DFT results

| compound | symmetry | theory | result |
|---|---|---|---|
| C6H7N3O | C2/c | r²SCAN+rVV10 | m_h* along c 12 m0; m*_h,b 38 m0 |
| Cl8 Cu2 Ni1 Rb1 | P-3 | r²SCAN+U+rVV10 | main component V_zz of the EFG tensor at Rb -0.32 ×10²¹ V/m²; asymmetry parameter of the electric field gradient at Rb 0.00; size of the Rb NMR quadrupolar coupling C_Q 1.03 MHz; highest ν_NQR(Rb) 0.515 MHz; main component V_zz of the EFG tensor at Cu 20.1 ×10²¹ V/m²; asymmetry parameter of the electric field gradient at Cu 0.00 |
| CoPd9Pt2 | P4/mmm | DFT (r2SCAN) | on-site magnetic moment m_Co 2.35 Bohr magnetons; on-site magnetic moment m_Pt 0.38 Bohr magnetons |
| Ir3 La4 Pd1 | Pmm2 | DFT (r2SCAN) | volume per atom 24.3 Å³ per atom |
| Ag2 Ce1 La1 O2 Te2 | P4mm | hybrid DFT (HSE06) | theoretical energy gap 2.37 eV |
| La2Pd5Ga5 | Pmmm | DFT (r2SCAN) | resistivity × MFP, worst axis 15.2 ×10⁻¹⁶ Ω m² |
| Al2 Ga1 Ti1 | I4/mmm | DFT (r2SCAN) | unscreened free-carrier plasma energy ħω_p 4.59 eV; minimum unscreened plasma energy over polarizations 4.21 eV; energy of the lowest plasmon mode 15.98 eV; solar absorptance at zero transmittance 48 %; daylight transmittance of a 10 nm film 15 %; bandwidth of hyperbolic dispersion 0.00 eV |
| Sc4MgPd3 | P4/mmm | DFT (r2SCAN) | unscreened free-carrier plasma energy ħω_p 4.62 eV; energy of the lowest plasmon mode 12.04 eV; plasmonic figure of merit −ε′/ε″ at 633 nm 0.33; solar absorptance at zero transmittance 42 %; daylight transmittance of a 10 nm film 49 %; bandwidth of hyperbolic dispersion 0.00 eV |
| C3 Ru1 Sc3 | Cmcm | DFT (r2SCAN) | mean atoms-in-molecules (AIM) charge on Sc 1.69 e; mean atoms-in-molecules (AIM) charge on Ru -0.08 e; mean atoms-in-molecules (AIM) charge on C -1.66 e |
| Cu1 Ga2 Pd1 Y1 | I-4m2 | DFT (r2SCAN) | first-neighbor distance r(Cu–Ga) 2.46 Å; first-neighbor distance r(Pd–Ga) 2.46 Å; first-neighbor distance r(Y–Ga) 3.19 Å |
| Ag2AuSiTe4 | I-42m | r²SCAN+rVV10 | real permittivity ε′ at 633 nm 8.0; imaginary part of the dielectric function at 633 nm 6.0 |
| La4GeS3 | R-3m | r²SCAN+rVV10 | CIELAB lightness L* 59; color coordinate a* -5; b* value 0.00; CIE 1976 a,b chroma 5 |